amorphous InGaZnO4 (cooled at 3 K/ps), O atom (bonded to 2 In and 1 Ga; to 2 In, 1 Ga and 1 Zn without the defect; 2.88 Å from the defect) at an O vacancy holding two H (charge +2; as one H on metal and a hydroxyl; the missing O was bonded to 2 In and 1 Ga; nearest metals Ga at 1.9 Å, In at 2.0 Å, In at 2.3 Å, Ga at 3.3 Å and Zn at 3.6 Å) by r2SCAN (remark: such values missed their lab check; a learned potential made the glass) => ¹⁷O quadrupolar coupling constant C_Q 3.60 MHz, EFG asymmetry parameter η 0.87